Computed values

We ran DFT-r2SCAN on the neutral indium vacancy (site 5 of 7) in As4 In7 N2 P1 (Imm2) (28-atom cell) and found that its largest shift of a host atom is 0.776 Å.

When a neutral tantalum self-interstitial in K₃Ta₂PbO₉ (potassium tantalum lead oxide) (P3̄m1) (30-atom cell) is calculated with DFT-r2SCAN, the largest shift of a host atom is 1.957 Å.

When the neutral antimony vacancy in B1 Ga1 P1 Sb1 (P3m1) (36-atom cell) is calculated with DFT-r2SCAN, the largest shift of a host atom is 0.438 Å.

When a neutral hafnium self-interstitial in Hf-Zr-Mn compound Hf₃ZrMn₂ (P4/mmm) (24-atom cell) is calculated with DFT-PBEsol, the largest shift of a host atom is 1.201 Å.

We ran DFT-r2SCAN on a neutral Se interstitial in ZnInGaSe3Te (P1) (35-atom cell) and found that its largest shift of a host atom is 0.840 Å.

When a neutral Ar interstitial in Ba5SnS6 (C2/m) (36-atom cell) is calculated with DFT-HSE06, the largest shift of a host atom is 0.413 Å.

When the neutral rubidium vacancy in Cu1 K4 O2 Rb1 Se1 (P4/mmm) (36-atom cell) is calculated with DFT-PBEsol, the largest shift of a host atom is 0.259 Å.

We ran DFT-r2SCAN on a neutral indium self-interstitial in Y-Pd-In compound Y₃PdIn₅ (P31m) (27-atom cell) and found that its largest shift of a host atom is 2.372 Å.

We ran DFT-PBEsol on a neutral H interstitial in α-UO3 (P-3m1) (36-atom cell) and found that its largest shift of a host atom is 0.317 Å.

When a neutral Ga interstitial in Ca4Ga2Al (R-3m) (28-atom cell) is calculated with DFT-r2SCAN, the largest shift of a host atom is 0.024 Å.

We ran DFT-r2SCAN on neutral hydrogen in an interstitial position in Cd1 Cs1 Hg1 Rb1 Sb2 (P3m1) (24-atom cell) and found that its largest shift of a host atom is 0.181 Å.

When the neutral aluminum vacancy in Mn₃AlB₄ (manganese aluminum boride) (Pmmm) (32-atom cell) is calculated with DFT-PBEsol, the largest shift of a host atom is 0.085 Å.